DFT results

Within transition-state theory on PBEsol with r2SCAN+rVV10's prefactor, a single Co adatom on Cu(100) with Si in a quarter of its top layer (remark: not checked against measurements; the adatom is metastable, as it's lower once it enters or rearranges the surface; the added element's arrangement is assumed; the prefactor is assumed, and may be tenfold off) is found to have a rate per path of exchange with a surface atom (25 °C) of 4.9e+10 s⁻¹ and a rate per path of exchange with a surface atom (100 °C) of 1.2e+11 s⁻¹.